Task: estimate the r2SCAN+U result for a random alloy of Ti₁.₅Al₀.₅O₃ (P-1, No. 2).
Answer: energy of formation -3.17 eV per atom

Q: What does r²SCAN give for Ca2FeAlPO3 (P4/nmm)?
A: The energy of formation is -2.52 eV per atom.

Q: What does r2SCAN+rVV10 give for a random alloy of Zn0.633Cr0.367Te (F-43m)?
A: The energy of formation is -0.36 eV per atom.

Task: estimate the r²SCAN result for a random alloy of Zn0.622Pb0.378S (F-43m) (remark: The cell didn't keep the structure that is given, since its atoms moved up to 1.4 Å from their sites and it was strained by 6%, so its values are those of a distorted form).
Answer: energy of formation -0.72 eV per atom